Computed values

orthorhombic BiAlCdTe (Pca2_1), temperature: 300, bands: hse06, carriers: electrons, doping: 19; AMSET (r2SCAN's bands fitted to HSE06's, with spin-orbit coupling); AMSET thermopower at n = 10¹⁹ cm⁻³ and T = 300 K -45 μV/K; peak n-type thermoelectric power factor S²σ at 300 K from AMSET 8.7 μW/(cm K²); (S²σ)_max along the best-performing axis (n-type, T = 300 K, AMSET) 10.2 μW/(cm K²); AMSET peak σS² along the most favourable axis divided by σS² along the least favourable axis at equal n-type doping and 300 K 1.4; zT_max (n-type, 300 K, assumed κ_lat) 0.21
orthorhombic Sn2Se3 (Pnma), temperature: 300, bands: hse06, carriers: electrons, doping: 19; AMSET without the carriers' screening of phonons (r2SCAN's bands fitted to HSE06's, with spin-orbit coupling); AMSET thermopower at n = 10¹⁹ cm⁻³ and T = 300 K -332 μV/K; peak n-type thermoelectric power factor S²σ at 300 K from AMSET 19.2 μW/(cm K²); (S²σ)_max along the best-performing axis (n-type, T = 300 K, AMSET) 27.9 μW/(cm K²); AMSET peak σS² along the most favourable axis divided by σS² along the least favourable axis at equal n-type doping and 300 K 2.7; zT_max (n-type, 300 K, assumed κ_lat) 0.36